A surface O atom (bonded to 2 Zr, and to Hf of the adsorbate; 0.7 Å below the adsorbate-free surface's top heavy atom) beside the adsorbed product of the step O-Hf(C5H5)(NMe2)2* + H2O → O-Hf(C5H5)(NMe2)(OH)* + HNMe2 (earlier: HfCp(NMe2)3 binds at O-H and loses NMe2 as HNMe2) on hydroxyl-covered monoclinic ZrO2(001) with a bridging OH density of 7.5 × 10¹⁴ cm⁻² (coverage 0.93 per nm²) was studied in PBEsol ΔSCF on r2SCAN+rVV10 geometries (remark: its lab check passed, but had no case like this; the product may have lower forms), where its O 1s core ionization energy (relative to the vacuum level of the surface with no adsorbate, calibrated using one experimental peak) equals 534.77 eV and its O 1s BE shift from the substrate signal equals -0.36 eV.
A free-standing [2-1-10] NW (diameter 0.56 nm) of Al3Cu2 in P-3m1 (7 atoms per repeat, as Al4Cu3) was studied in DFT (r2SCAN), where its Fermi-level DOS per atom equals 0.314 states/(eV atom).
The molybdenum self-interstitial in molybdenum disilicide (MoSi2) in I4/mmm was studied in RPBE + transition-state theory with r2SCAN vibrations (remark: the same calculation in r2SCAN missed its lab check on diffusion in compounds; its lowest form is Mo on Si's site plus Si interstitial; a lower path may exist), where its log10 D_defect (cm²/s) at 300 °C, in-plane (⊥ c) equals -11.8.
A C atom (bonded to O and Co; one of 2 alike) of intact adsorbed dicobalt hexacarbonyl tert-butylacetylene on clean c-TaN(100) with a distorted structure (coverage 0.65 per nm²) was studied in PBEsol ΔSCF on r2SCAN+rVV10 geometries (remark: not checked against measurements; the thin slab distorts; the surface is metastable, as it has a lower form; a lower magnetic state wasn't used; partly dissociated, with a bond stretched by over 18%; the slab is probably too thin, so it may be 0.4 eV off), where its core-level C 1s binding-energy shift (relative to C bonded to O and Co in gaseous CCTBA, a mean over 6 such atoms, after adding the adsorbate-free surface's work function) equals -3.62 eV.